DFT results

r2SCAN gives Sr2ZnCoO2Se2 (#156) a dNN(Co–O) of 1.85 Å, a dNN(Zn–O) of 1.88 Å, a dNN(Sr–O) of 2.42 Å, a dNN(Co–Se) of 2.46 Å and a dNN(Zn–Se) of 2.51 Å.
r2SCAN predicts that beta-AgVO3 (#8) has an electron occupation of the 4d subshell per silver atom of 9.8, an occupied Ag 4d band centre relative to the VBM of -1.77 eV, an electron occupation of the 3d subshell per vanadium atom of 2.9, an occupied V 3d band centre relative to the VBM of -4.19 eV, an electron occupation of the 2p subshell per oxygen atom of 4.8 and an occupied O 2p band centre relative to the VBM of -3.58 eV.
r2SCAN+U gives MgCr2O2(PO4)2 (#2) a Curie temperature (Tc) of 80 K, a MFA critical temperature Tc of 331 K, a Weiss temperature of 331 K, a magnon bandwidth W of 169 meV, a spin-wave stiffness coefficient of 52 meV Å² and an exchange stiffness constant Aex of 0.52 pJ/m.
r2SCAN gives Sc8GeAs3Se4 (#166) a partial DOS of Sc 3d states at EF per eV and Sc atom of 0.63, a partial DOS of Ge 4s states at EF per eV and Ge atom of 0.002, a partial DOS of Ge 4p states at EF per eV and Ge atom of 0.085, a partial DOS of As 4s states at EF per eV and As atom of 0.003, a partial DOS of As 4p states at EF per eV and As atom of 0.063 and a partial DOS of Se 4p states at EF per eV and Se atom of 0.065.